Calculated properties

non-crystalline InGaZnO₄ formed by cooling at 270 kelvin per picosecond, O atom (bonded to 2 In and 1 Ga; 3.15 Å from the defect) at an O vacancy (charge 0; the missing O was bonded to 2 In, 1 Ga and 1 Zn; nearest metals Zn at 1.8 Å, In at 1.9 Å, In at 2.7 Å, Ga at 3.3 Å and Ga at 3.5 Å); HSE06 on r2SCAN geometries (remark: such values missed their lab check; a learned potential made the glass; includes a lasting rearrangement of the glass); ¹⁷O C_Q: 5.80 MHz